Calculated properties

* clean ruthenium (0001) surface, reaction RuO4 → RuO3* + O* at a full inhibitor layer of 3-hexyne (bound by hexyne → C6H9* + ½ H2; 3.2 per nm²), simulation cell cross-section 1.57 nm²: r2SCAN+rVV10 (remark: not checked against measurements) reaction energy (from the separated reactants to the adsorbed products) -3.90 eV
* 4H-silicon carbide (P6₃mc), Taᵢ, μ_tot(q = +1) = 0 μB, μ_tot(q = 0) = 1 μB: DFT-HSE06 (remark: a lower electronic state was found; such barriers missed their lab check, and real ones can be far lower) Marcus capture barrier (electron capture at charge +1) 0.04 eV, Marcus capture barrier (hole capture at charge 0) 1.69 eV
* Mn solute atom in the Σ9 (114)/[1-10] symmetric tilt GB of face-centred cubic Ir, Ir-site substitution at the site of greatest compression, GB area per solute 1.25 nm²: DFT-r2SCAN (remark: this method missed its lab check) segregation energy from a substitutional site in bulk Ir (negative if bound) 0.05 eV
* bcc W Σ5 (210)[001] symmetrical tilt grain boundary with O impurity, 1 solute atom per 0.90 nm²: DFT-PBEsol (remark: only its sign in r2SCAN was checked against measurements) Rice-Wang change in the work of separation per solute atom (negative if embrittling) (solute at its most stable site on either fracture surface) -2.28 eV
* gas-phase reaction W(NtBu)2(OiPr)2 → W(NtBu)2(OH)(OiPr) + propene: transition-state theory on ωB97M(2)//PBE0-D3(BJ) (remark: not checked against measurements) log10 of the high-pressure rate constant in s⁻¹ (200 °C) -13.7, log10 of the high-pressure rate constant in s⁻¹ (300 °C) -8.9, log10 of the high-pressure rate constant in s⁻¹ (400 °C) -5.4
* gas-phase reaction SiH2Cl2 + HF → SiH2FCl + HCl: PBE0-D3(BJ) magnitude of the transition state's imaginary frequency 258 cm-1, F-H distance in the transition state (breaking bond) 1.018 Å, Si-Cl distance in the transition state (breaking bond) 2.339 Å, Cl-H distance in the transition state (forming bond) 1.733 Å, Si-F distance in the transition state (forming bond) 1.943 Å
* gas-phase dissociation InEtCl → InEt + Cl: ωB97M-V//ωB97X-D3(BJ) (remark: not checked against measurements) bond dissociation energy at 0 K 2.90 eV
* [CuF₃(H₂O)]⁻(aq), square planar, doublet: ωB97M-V/SMD//B3LYP-D4 with no outer waters HOMO energy -10.341 eV, LUMO energy (may be a diffuse state) 0.241 eV, continuum solvation energy -329.3 kJ/mol, dipole moment (about the center of mass) 9.52 D
* added Na atom in a-TiO₂, charge state q = +1, arithmetic mean over cells: DFT-r2SCAN (remark: a learned potential made the glass) Bader charge of Na (at the transition state of migration) 0.86 e, net spin moment (at the transition state of migration) 0 μB, distance from Na to its nearest atom (at the transition state of migration) 2.01 Å, strain energy of the glass (at the transition state of migration) 1.40 eV
* a-In–Ga–Zn–O with cation ratio In:Ga:Zn = 4:1:1, Ga atom (bonded to 5 O; 2.22 Å from the defect) at an O vacancy (charge +2; the missing O was bonded to 2 In and 2 Ga; nearest metals Ga at 2.2 Å, In at 2.3 Å, In at 2.5 Å, Ga at 2.8 Å and Zn at 3.3 Å): DFT-r2SCAN (remark: not checked against measurements; a learned potential made the glass; includes a lasting rearrangement of the glass; without the cell's charged background, about 0.2 eV higher per unit of positive charge; with the core hole its sign may differ) initial-state Ga 1s binding-energy shift (relative to its element's mean in the defect-free film) 0.32 eV, initial-state Ga 1s binding-energy shift (relative to the same atom without the defect) 0.34 eV
* gas-phase dissociation Ta(NtBu)Br3⁺ → Ta(NtBu)Br2 + Br⁺: ωB97M-V//ωB97X-D3(BJ) (remark: not checked against measurements) dissociation energy at 0 K 6.83 eV
* clean TiN(100), reaction Ru(dmbd)(CO)3 → Ru(dmbd)(CO)2* + CO* (Ru(dmbd)(CO)3 = tricarbonyl(2,3-dimethylbutadiene)ruthenium) at a full inhibitor layer of 3-hexyne (bound by hexyne → C6H9* + ½ H2; 2.8 per nm²), in-plane cell area 1.78 nm², pressure of the gas 10 Pa: transition-state theory on r2SCAN+rVV10 (remark: not checked against measurements; an unconfirmed saddle; its electronic state is in doubt; with estimated vibrations) Arrhenius activation energy of the reaction from the adsorbed state (250 °C) 2.18 eV, log10 of the prefactor of the reaction from the adsorbed state in s⁻¹ (250 °C) 13.1, log10 of the rate constant of the reaction from the adsorbed state in s⁻¹ (250 °C) -7.9, log10 of the reverse rate constant in s⁻¹ (250 °C) 5.3, log10 of the forward rate per site in s⁻¹, ignoring the reverse reaction (250 °C) -17.1
* bare Mo(110), bis(tert-butylimido)bis(dimethylamido)molybdenum adsorbed on a full inhibitor layer of butanal (bound by butanal → C4H7O* + ½ H2; 5.9 per nm²), less one molecule per cell,, 1.54 nm² cell, gas at 10 Pa: transition-state theory on r2SCAN+rVV10 (remark: not checked against measurements; with estimated vibrations) log10 of the equilibrium fractional coverage by the intact molecule, ignoring reactions (250 °C) -9.6
* zincblende gallium antimonide (F-43m), Cᵢ, chemical potentials referenced to the elemental phases: DFT-HSE06 (remark: an unsure finite-size correction; a lower state may be missing; not converged with the cell's size; not checked against measurements) formation energy with Fermi level at valence band top (charge -1) 5.53 eV
* the bcc Mo(110) / Al3-terminated C15 Al2La(111) junction, listed from the bottom up, matched at 12:3 surface cells, strained by up to 2.7%, close-packed rows parallel: DFT-r2SCAN (remark: this method missed its lab check; an idealized interface) work of adhesion (between the lower Mo and the upper Al2La) 3.69 J/m²
* reaction Cu(Me-amd)* → Cu* + Me-amd* on Al-terminated θ-CuAl2(001), Me-amd: N,N'-dimethylacetamidinate: harmonic transition-state theory on optB88-vdW//rev-vdW-DF2 (remark: the same calculation in rev-vdW-DF2 missed its lab check on barriers; the surface itself rearranges; no saddle, as the path falls straight to the products) log10 of the backward rate constant in s⁻¹ (300 °C, per site at unit coverages) 6.3